{"compound": "Fr3OI", "space_group": "P63/mmc", "system": "(10-10) surface, 7.0 Å film", "method": "DFT-HSE06", "theoretical smallest direct gap [eV]": 2.398}
{"compound": "KBr3", "space_group": "R-3m", "system": "(10-10) surface, 10.7 Å film", "method": "HISS", "theoretical smallest direct gap [eV]": 3.532}
{"compound": "FePSe", "space_group": "P21/c", "system": "(001) surface, 10.6 Å film", "method": "HISS", "theoretical smallest direct gap [eV]": 1.616}
{"compound": "ordered HfS1.2Se0.8", "space_group": "C2/m", "method": "HISS", "theoretical smallest direct gap [eV]": 2.010}
{"compound": "Bi2Sb2S3Te3", "space_group": "Pm", "method": "HSE06+D3(BJ)", "theoretical smallest direct gap [eV]": 0.872, "harmonic average of the effective mass of holes over crystal directions [m₀]": 0.217}
{"compound": "ordered Cd0.5Zn0.5S (010)", "space_group": "Cm", "system": "3.9 Å thick film", "method": "HISS", "theoretical smallest direct gap [eV]": 3.851}
{"compound": "RbCl2F", "space_group": "P4/mmm", "system": "(110) surface, 11.2 Å film", "method": "DFT-HSE06", "theoretical smallest direct gap [eV]": 4.266}
{"compound": "GeO2 (germanium oxide)", "space_group": "Pnma", "system": "(001) face, 12.2 Å thick film", "method": "EV93", "theoretical smallest direct gap [eV]": 1.143, "lab value": "bulk GeO2 (rutile, P42/mnm): band gap = 4.68 eV"}
{"compound": "Sc2Ga3AlN6 (010)", "space_group": "Cmmm", "system": "12.8 Å thick film", "method": "sX-LDA", "theoretical smallest direct gap [eV]": 1.259}
{"compound": "AgVF6 (100)", "space_group": "C2/m", "system": "3.9 Å thick film", "method": "DFT-HSE06", "theoretical smallest direct gap [eV]": 2.235}
{"compound": "ordered In0.5Ga0.5As", "space_group": "I-42d", "method": "HSEsol", "theoretical smallest direct gap [eV]": 0.661, "lab value": "In0.5Ga0.5As (alloy, F-43m): band gap = 0.72 eV (polycrystal, 300 K, direct, n = 5e16 to 2.5e18 cm-3, photoconductivity)"}
{"compound": "In4AlP4Sb", "space_group": "Imm2", "method": "DFT-HSE06", "theoretical smallest direct gap [eV]": 0.992}
{"compound": "SrPtPoO6", "space_group": "P312", "method": "DFT-PBEsol", "theoretical smallest direct gap [eV]": 1.172}
{"compound": "YTlGeBr6", "space_group": "P312", "method": "DFT-HSE06", "theoretical smallest direct gap [eV]": 4.245}
{"compound": "Bi4S5Se", "space_group": "C2/m", "system": "(010) surface, 4.0 Å film", "method": "HSE12s", "theoretical smallest direct gap [eV]": 2.051}
{"compound": "LiBaP (11-20)", "space_group": "P-6m2", "system": "13.1 Å thick film", "method": "DFT-HSE06", "theoretical smallest direct gap [eV]": 1.187}